AgPd3 (0001) surface (P63/mmc, hexagonal), 9.1 Å slab by MACE-MPA-0 (machine-learned potential) → surface energy 1.1 J/m2
NiCu8 (I4/mmm) by PBEsol → density of states within about 0.4 eV of the Fermi level 0.360 states/eV per atom
AgSeO3 (P21/m), sheet, 1 layer by HSE06+D3(BJ) → computed band gap 0.0 eV
ordered Mg0.25Cd0.5Zn0.25Te (Pmm2, orthorhombic), neutral vacancy on the magnesium sublattice, 32 atoms per supercell by PBEsol (remark: doubtful: the moment doesn't fit the electron count, so bands are partly filled on this k-mesh) → computed widest gap near the Fermi level 1.060 eV, computed gap between filled and empty levels 0.000 eV
chalcopyrite CuGaS2 (I-42d), Zr substituting for Cu, 1 in 8 by LDA (remark: doubtful: the moment doesn't fit the electron count, so bands are partly filled on this k-mesh) → computed widest gap near the Fermi level 0.672 eV, computed gap between filled and empty levels 0.000 eV [expt.: undoped CuGaS2 (chalcopyrite, I-42d): band gap = 2.43 eV (300 K)]
ordered LaPd2As1.5P0.5 (P-4m2, tetragonal), silver substitutional on palladium (site 1 of 3), 1 of 16 replaced by BEEF-vdW (remark: doubtful: it includes the strain energy of another functional's geometry) → substitution energy 1.0 eV
ordered In0.2Ga0.6Al0.2N (Imm2, orthorhombic), neutral vacancy on the indium sublattice, 50 atoms per supercell by r2SCAN → mean outward shift of the defect site's first shell of neighbours 0.089 Å, largest shift of a host atom 0.151 Å
ordered ScP0.5As0.5 (R-3m, rhombohedral) by r2SCAN → density of states within about 0.2 eV of the Fermi level 0.111 states/eV per atom
CuNiLaSi2, thin film exposing the (100) face, thickness ≈ 8 Å, indices referred to the ordered cell, Ag substituted for the outermost Cu by SOGGA → work function 4.0 eV
Cu5YLa4 (110) surface (P4/mmm, tetragonal), 10.0 Å slab by PBEsol → density of states within about 0.2 eV of the Fermi level 1.023 states/eV per atom
GaIrSrO6 (P312, trigonal), zinc substitutional on gallium, 1 of 6 replaced by PET-OMAD-S (machine-learned potential) → substitution energy 2.4 eV
Ga2CuAsSe2 (100) surface (Cmc21, orthorhombic), 11.9 Å slab by r2SCAN → electron affinity 3.9 eV
NiZn3O4 (Cmmm, orthorhombic) by LDA (remark: not the ground state) → magnetic moment 0.2 μB/atom
HfAgLiBa2S5 (P-1, triclinic) by PET-OMat-S+D3(BJ) (machine-learned potential) → formation energy -1.7 eV/atom
NiCu3 (P-6m2), (11-20) surface, 6.2 Å film by r2SCAN (remark: doubtful: it includes the strain energy of another functional's geometry) → surface energy 2.0 J/m2
SnNi2Te2 (P63/mmc, hexagonal), nanosheet, 1L nanosheet by LDA → density of states within about 0.2 eV of the Fermi level 0.545 states/eV per atom
La6PSb5 (C2/m, monoclinic) by MACE-MPA-0 (machine-learned potential) (remark: without LO-TO splitting) → highest zone-center phonon 170 cm-1
Li2HgHF6 (C2/m), (100) surface, 11.2 Å film by HSE03+SOC (remark: doubtful: it includes the strain energy of another functional's geometry) → surface energy 0.1 J/m2
corundum-type V2O3 (11-20) surface, 4.8 Å slab by r²SCAN+D3(BJ) (remark: doubtful: it includes the strain energy of another functional's geometry) → surface energy 1.8 J/m2
BiPtBa (P-6m2, hexagonal), neutral interstitial hydrogen atom, 24 atoms per supercell by r²SCAN+D3(BJ)-ATM+SOC → density of states within about 0.4 eV of the Fermi level 0.571 states/eV per atom
ordered In0.6Al0.4P0.8Sb0.2 (R3m, rhombohedral) by mBEEF → electron effective mass 0.12 m_e
CsC (Pnma, orthorhombic) by PET-MAD-S 1.6+D3(BJ) (machine-learned potential) → formation energy 0.1 eV/atom
ordered In0.2Ga0.2Al0.6As (Cm, monoclinic), neutral vacancy on the arsenic sublattice (site 2 of 5), 30 atoms per supercell by PBEsol (remark: doubtful) → computed widest gap near the Fermi level 0.520 eV
ordered CaNbSn0.5Ge0.5 (Cmcm, orthorhombic) by HSE06 (remark: doubtful: it includes the strain energy of another functional's geometry) → formation energy -0.4 eV/atom
MgHgS2 (I-42d), neutral Mg vacancy, 40-atom cell, from the pure elements by PET-OMat-S (machine-learned potential) → formation energy 5.2 eV
HfN (10-10) surface (P63/mmc, hexagonal), 13.5 Å slab by HISS → density of states within about 0.2 eV of the Fermi level 0.249 states/eV per atom
Ca3RhIn3Ge2 (P-62m), (10-10) surface, 12.7 Å film by PBEsol → density of states within about 0.2 eV of the Fermi level 0.658 states/eV per atom
Y2LaMg2 (001) surface (Cmcm, orthorhombic), 11.0 Å slab by HSE06 (remark: doubtful: it includes the strain energy of another functional's geometry) → surface energy 0.9 J/m2
VTiW2O8 (P2/m, monoclinic), neutral vacancy on the oxygen sublattice (next to 2 V and 1 W), 24-atom supercell, elemental reference states by HSE06 (remark: not the ground state; doubtful: it includes the strain energy of another functional's geometry) → formation energy 5.5 eV
Al10Ba7 (R-3m, rhombohedral), neutral vacancy on the aluminum sublattice (site 2 of 3), 34 atoms per supercell by PBEsol → density of states within about 0.4 eV of the Fermi level 0.580 states/eV per atom
CoIrNiW (Ama2, orthorhombic) by AM05 → magnetic moment 0.1 μB/atom
Ni6Pd2Fe (010) surface (C2/m, monoclinic), 3.6 Å slab by HSE03 (remark: doubtful: it includes the strain energy of another functional's geometry) → surface energy 1.6 J/m2